Calculated properties

compound & space group & system & theory & ΔHf [eV per atom] & expt. \\
\hline
SrY2S4 & C2/m & - & DFT (r2SCAN) & -2.4 & - \\
orthorhombic HfMnSc2Se6 & Fdd2, no. 43 & - & r2SCAN+rVV10 & -1.6 & - \\
tetragonal As3KMn4 & P4/mmm, no. 123 & - & r2SCAN+rVV10 & -0.6 & - \\
triclinic Be3S2Se4Zn3 & P1, no. 1 & - & DFT (r2SCAN) & -0.9 & - \\
Sr2Mg3O5 & Pmmm & - & DFT (r2SCAN) & -2.9 & - \\
half-Heusler LiCaAs & F-43m & - & hybrid DFT (HSE06) & -1.1 & - \\
triclinic BiLaO5Ru & P-1, no. 2 & - & r2SCAN+rVV10 & -2.1 & - \\
monoclinic Bi2SnTe6 & P2/c, no. 13 & no spin & r2SCAN+rVV10 & -0.2 & - \\
trigonal Ca2In2N4Sr & P-3m1, no. 164 & - & DFT (r2SCAN) & -0.5 & - \\
rhombohedral Cr5Ta2TiV & R-3m, no. 166 & - & DFT (r2SCAN) & 0.0 & - \\
orthorhombic Sb2O3 (antimony trioxide) & P2_12_12_1, no. 19 & - & DFT (r2SCAN) & -1.4 & Sb2O3 (phase not stated): formation enthalpy -168.4 kcal/mol (298 K) \\
hexagonal Mo3C2H & P-6m2, no. 187 & - & DFT (r2SCAN) & -0.1 & - \\
orthorhombic B2CrN2WZr2 & Amm2, no. 38 & - & DFT (r2SCAN) & -1.2 & - \\
orthorhombic O2SZn3 & Pmc2_1, no. 26 & - & r2SCAN+rVV10 & -1.4 & - \\
rhombohedral O2ScSr & R-3m, no. 166 & - & DFT (r2SCAN) & -3.0 & - \\
CuNbO4 & P21/m & - & DFT (r2SCAN) & -2.0 & - \\